BEEF-vdW gives Fe substituting for Hg in HgO [P3221] (1 in 12) (remark: doubtful: it includes the strain energy of another functional's geometry) a substitution energy of -1.47 eV.
HSE06 gives neutral H at an interstitial site (H_i) in rhombohedral InTi2N [R3m, #160] (28 atoms/cell) a DOS near E_F (about ±0.4 eV) of 0.364 states/eV per atom.
B3LYP gives a neutral Se vacancy (VSe) (next to 2 Cd and 2 Zn) in orthorhombic ordered Mg0.25Cd0.25Zn0.5Se [Pmm2, #25] (32 atoms/cell) a theoretical largest E_g near the Fermi energy of 2.352 eV and a theoretical electronic gap between occupied and empty levels of 2.352 eV.
PBEsol predicts that a neutral B vacancy (VB) in tetragonal PdYBC [P4/nmm, #129] (32-atom cell, chemical potentials of the pure elements) has a defect formation enthalpy ΔH_f of 2.69 eV.
PBEsol gives tetragonal PdNbHf [P4/nmm, #129] a C33 of 261.1 GPa, a C44 of 44.43 GPa, a ν_H of 0.343, a polycrystalline longitudinal sound velocity of 4.463 km s⁻¹, a transverse sound velocity v_t of the polycrystalline aggregate of 2.180 km s⁻¹ and an elastic-constant Debye temperature T_D of 280.2 K.
r2SCAN predicts that the (100) surface plane of orthorhombic AlFe2LaO6 [Imm2, #44] (11.1 Å thick) has an electron affinity χ of 4.99 eV.
PET-MAD-S 1.6 (machine-learned potential) gives Hf on the Zr site (HfZr) (next to 3 C) in trigonal AlZr3CN [P-3m1, #164] (site fraction 1/18) a substitution energy of -0.09 eV.
PBEsol predicts that Lu substituting for Zr in La2Zr2O7 [Fd-3m] (1 in 8) (remark: doubtful: the moment doesn't fit the electron count, so bands are partly filled on this k-mesh) has a total spin magnetic moment of the cell of 0.824 μ_B and a maximum spin magnetic moment on a single atom of 0.078 μ_B.